{"formula": "alpha-Al2O3", "sg": "R-3c", "case": "Na on Al's site, with the pure elements as reservoirs", "xc": "r2SCAN with HSE06 band edges", "remark": "not checked against measurements", "formation energy with the Fermi level at midgap [eV]": 4.64, "equilibrium charge state for a mid-gap Fermi level [e]": -2}
{"formula": "diamond-cubic Ge", "case": "substitutional zirconium atom, chemical potentials referenced to the elemental phases", "xc": "rev-vdW-DF2 with HSE06 band edges", "remark": "an unsure finite-size correction; not checked against measurements", "formation energy with the Fermi level at midgap [eV]": 1.31, "equilibrium charge state for a mid-gap Fermi level [e]": 0.00}
{"formula": "4H-SiC", "case": "rhenium dopant on a silicon site, Wyckoff site 2b, CN = 4 (C), d_avg = 1.89 Å, elemental reservoirs", "xc": "rev-vdW-DF2 with HSE06 band edges", "remark": "not checked against measurements", "formation energy with the Fermi level at midgap [eV]": 4.74, "equilibrium charge state for a mid-gap Fermi level [e]": 1}
{"formula": "rhombohedral Bi2Te3", "case": "boron dopant on a bismuth site, chemical potentials referenced to the elemental phases", "xc": "HSE06", "remark": "not checked against measurements", "formation energy with the Fermi level at midgap [eV]": 2.27, "equilibrium charge state for a mid-gap Fermi level [e]": 0.00, "formation energy at the VBM for charge state 0 [eV]": 2.27}
{"formula": "wurtzite CdSe", "sg": "P63mc", "case": "interstitial C, with the pure elements as reservoirs", "xc": "rev-vdW-DF2 with HSE06 band edges", "remark": "a lower state may be missing; not checked against measurements", "formation energy with the Fermi level at midgap [eV]": 4.92, "equilibrium charge state for a mid-gap Fermi level [e]": 1}
{"formula": "HfZrO4", "sg": "P-1", "case": "interstitial Si, an ordered alloy, with the pure elements as reservoirs", "xc": "r2SCAN with HSE06 band edges", "remark": "a lower state may be missing; an unsure finite-size correction; not checked against measurements", "formation energy with the Fermi level at midgap [eV]": 0.35, "equilibrium charge state for a mid-gap Fermi level [e]": 4}
{"formula": "cubic Sc2O3", "sg": "Ia-3, #206", "case": "silicon interstitial defect, chemical potentials referenced to the elemental phases", "xc": "HSE06", "remark": "a lower state may be missing; not checked against measurements", "formation energy with the Fermi level at midgap [eV]": 0.72, "equilibrium charge state for a mid-gap Fermi level [e]": 4, "formation energy at the VBM for charge state +4 [eV]": -10.70, "formation energy at the VBM for charge state +2 [eV]": -3.11, "formation energy at the VBM for charge state 0 [eV]": 6.02, "formation energy at the VBM for charge state -2 [eV]": 16.02}
{"formula": "ZB InAs", "case": "molybdenum interstitial defect, chemical potentials referenced to the elemental phases", "xc": "HSE06", "remark": "a lower state may be missing; a hybrid suits this metal reservoir poorly; not checked against measurements", "formation energy with the Fermi level at midgap [eV]": 2.90, "equilibrium charge state for a mid-gap Fermi level [e]": 2, "formation energy at the VBM for charge state +3 [eV]": 2.41, "formation energy at the VBM for charge state +2 [eV]": 2.48, "formation energy at the VBM for charge state +1 [eV]": 2.71}
{"formula": "HfO2", "sg": "Pca21, #29", "case": "silver interstitial defect, chemical potentials referenced to the elemental phases", "xc": "r2SCAN with HSE06 band edges", "remark": "a lower state may be missing; not checked against measurements", "formation energy with the Fermi level at midgap [eV]": 6.18, "equilibrium charge state for a mid-gap Fermi level [e]": 1}
{"formula": "α-quartz GeO2", "case": "sodium interstitial defect, chemical potentials referenced to the elemental phases", "xc": "HSE06", "remark": "a lower state may be missing; not checked against measurements", "formation energy with the Fermi level at midgap [eV]": -2.23, "equilibrium charge state for a mid-gap Fermi level [e]": 1, "formation energy at the VBM for charge state +1 [eV]": -5.16}
{"formula": "monoclinic ZrO2", "sg": "P21/c", "case": "W on Zr's site, with the pure elements as reservoirs", "xc": "rev-vdW-DF2 with HSE06 band edges", "remark": "not checked against measurements", "formation energy with the Fermi level at midgap [eV]": 4.50, "equilibrium charge state for a mid-gap Fermi level [e]": 2}
{"formula": "ZnInGaO4", "sg": "R3m", "case": "Ir on Ga's site, with the pure elements as reservoirs", "xc": "HSE06", "remark": "a hybrid suits this metal reservoir poorly; not checked against measurements", "formation energy with the Fermi level at midgap [eV]": 5.34, "equilibrium charge state for a mid-gap Fermi level [e]": 1, "formation energy at the VBM for charge state +3 [eV]": 3.02, "formation energy at the VBM for charge state +2 [eV]": 3.04, "formation energy at the VBM for charge state +1 [eV]": 3.82, "formation energy at the VBM for charge state 0 [eV]": 5.63}